First-principles data

According to r²SCAN+rVV10, the band of the bend of GeH bonded to three Si (2 modes per cell) at the reacting site after the step AsH3(g) → AsH2* + H* (at neighbouring atoms of two dimers in one row (bare Ge and bare Ge)) on clean 2×1-reconstructed Si(001) surface (computational cell 2.4 nm² in area) (remark: not checked against measurements; this method's intensities are noisy on Si and Ge, and weak ones by twofold or more; the product may have lower forms) has an infrared intensity per cell for polarization perpendicular to the surface of 0.0 km/mol. At the LDA level, an anatase cell of 8 TiO2 units in which scandium replaces 2 of the titanium atoms and 1 oxygen atom is missing (minimum-energy configuration among those examined, no residual stress, sp. gr. P1, anatase parent-cell axes (a ≤ b), monodomain at constant strain and 0 K) (remark: the same calculation in r2SCAN+rVV10 missed its lab check; the anatase cell is probably only metastable; the anatase cell is partly reconstructed) shows a large-signal permittivity along b over ±1 MV/cm of 20.8, an induced dipole moment per unit volume along b at 1 MV/cm (dielectrically stiffer sense) of 1.74 μC cm⁻², a stored energy density U under an electric field of 1 MV/cm in the less polarizable sense along b of 0.87 J/cm³, a P(1 MV/cm) − P(0) along the softer sense of b of 1.76 μC cm⁻² and an energy stored per unit volume in a 1 MV/cm field along the softer of the ±b directions of 0.88 J/cm³. According to r2SCAN, the H interstitial (H_i) in 4H-silicon carbide (4H polytype, charge -1, C3v symmetry, local vibrational mode: the highest of 2) has a Δω_harm (H→D at the defect) of -397.0 cm^-1 and a harmonic isotopic frequency ratio ω_H/ω_D (D substituted for the H atom of the defect) of 1.362. According to r2SCAN, an In atom (bonded to 6 O; to 5 O without the defect; 2.59 Å from the defect) at interstitial H (charge -1; as a hydroxyl; nearest metals Zn at 2.4 Å, Zn at 2.4 Å, In at 2.5 Å, Ga at 2.6 Å and In at 2.6 Å) in amorphous InGaZnO4 quenched at 270 K/ps (remark: not checked against measurements; a learned potential made the glass; metals trap two of the electrons, and in HSE06 such forms are almost never as stable as charge +1; without the cell's charged background, about 0.2 eV higher per unit of positive charge; with the core hole its sign may differ) has an In 1s BE shift (initial state only) vs. mean In BE of the defect-free film of -0.07 eV and an initial-state In 1s core-level binding energy shift relative to the same atom in the defect-free structure of 0.23 eV. At the LAK on r²SCAN geometries level, an O atom (bonded to 3 In and 1 Zn; 3.61 Å from the defect) at interstitial H (charge -1; as a hydroxyl; nearest metals Zn at 2.2 Å, In at 2.6 Å, Zn at 2.9 Å, In at 3.1 Å and In at 3.1 Å) in amorphous indium-zinc oxide (2:1 In:Zn) (remark: such values missed their lab check; a learned potential made the glass; the structure isn't a minimum in HSE06; it may ionize in a larger cell; metals trap two of the electrons, and in HSE06 such forms are almost never as stable as charge +1; includes a lasting rearrangement of the glass) shows a nuclear quadrupole coupling constant C_Q of ¹⁷O of 1.45 MHz. At the r2SCAN level, a substitutional nitrogen impurity (N_O) in amorphous In-Ga-Zn-O of composition In:Ga:Zn = 2:2:1 (O site originally coordinated by Ga (1.83 Å), Zn (1.99 Å) and In (2.18 Å), E_F at the CBM, referenced to ½N2 and ½O2) (remark: a learned potential made the glass; not checked against measurements, and a related check on crystals missed; a single hole may be bound too weakly; one site in one model) shows a defect formation energy E^f[X^q] for q = 0 of 4.76 eV. At the r2SCAN level, the 36 Zn atoms in amorphous indium-zinc oxide (1:1 In:Zn) (defect-free, melt-quenched sample 3) (remark: not checked against measurements; a learned potential made the glass) shows a site-averaged Zn 1s binding energy shift ΔE_B neglecting final-state effects for the 26 atoms with a first coordination shell of 4 O, relative to the overall Zn average of 0.06 eV and a site-averaged Zn 1s binding energy shift ΔE_B neglecting final-state effects for the 10 atoms with a first coordination shell of 5 O, relative to the overall Zn average of -0.16 eV. According to B3LYP-D4/C-PCM, Si-O bond breaking (Al silicate cluster: Si(OH)3-OAl(OH)2(H2O), etchant: HF, solvent: water) (3 added explicit waters, c(etchant) = 1 mol/L, along the associative path) (remark: this method missed its lab check; the metal has fewer neighbors than in many solids, so may react far more easily than its film; the metal may hold too few waters; forms with a further bridge, which can be much lower, were left out) has a Gibbs free energy increase at 25 °C between the two points that define the ωB97M-V barrier of 70.9 kJ mol⁻¹. According to LDA, Ge-substituted perovskite SrTiO3 (1 Ge on Ti sites per 8 formula units) (T = 0 K, single domain, constant-strain conditions, stress-free R-3 geometry, pseudo-cubic c ≥ b ≥ a) (remark: the same calculation in r2SCAN+rVV10 missed its lab check; functionals disagree over twofold along one direction; functionals disagree on whether it's polar; its symmetry isn't settled; omits the quantum motion that keeps real SrTiO3 non-polar) has a minimum eigenvalue of the total (electronic + ionic) dielectric tensor of 225, an intermediate principal component of the diagonalized static dielectric tensor of 225 and a largest principal zero-frequency dielectric constant of 303. At the r2SCAN level, a S-on-O substitution (S_O) in rhombohedral yttrium oxyfluoride (#166) shows an unpaired electron number in the q = -3 state of 1, an unpaired electron number in the q = -4 state of 0.0, a S site-projected magnetic moment inside the PAW augmentation sphere, defect charge -1 of 0.00 μ_B and a S site-projected magnetic moment inside the PAW augmentation sphere, defect charge -3 of 0.00 μ_B. According to TASK on r²SCAN geometries, the F-43m GaAs host with tellurium incorporated at 3.12% of the arsenic lattice positions (6.9×10²⁰ cm⁻³) (periodically doped with neutral impurities, r2SCAN cell parameters from before doping, excluding SOC) (remark: the same calculation in HSE06 missed its lab check; the sampled k-points may miss some valleys) has a Fermi energy referenced to the VBM of 2.198 eV, a doping-induced increase in optical bandgap of 0.719 eV, an optical m* for n-type carriers of 0.209 m₀ and a bare free-carrier plasmon energy of 2.13 eV. At the harmonic transition-state theory on r²SCAN+rVV10//rev-vdW-DF2 level, CH3NHC(a) → CH3NC(a) + H(a) on the Cu(111) facet (remark: the same calculation in rev-vdW-DF2 missed its lab check on barriers) shows a log10 k_fwd (s⁻¹) at 200 °C of -0.2, a log10 k_fwd (s⁻¹) at 300 °C of 2.1, a log10 k_fwd (s⁻¹) at 400 °C of 3.8 and a 300 °C reverse rate constant per site at unit coverages, log10(k/s⁻¹) of -0.9.